DFT results

VSeTe (P-3m1), on the lattice of MoSeTe | TPSS | density of states at the Fermi level: 0.167 states/eV per atom | spin polarisation near the Fermi level: -54.44 % | largest spin moment on one atom: 0.879 μB
Pd₄GeSi₃ (R3, #146) | SevenNet-l3i5 (machine-learned potential) | volume: 14.8 Å³/atom
SiH (P-3m1), -3% biaxial strain in the (0001) plane | HSE06@PBE | computed smallest direct gap: 3.074 eV
Ge₂SSe (Pmn2₁, #31) | LAK | mean electron effective mass: 0.29 m_e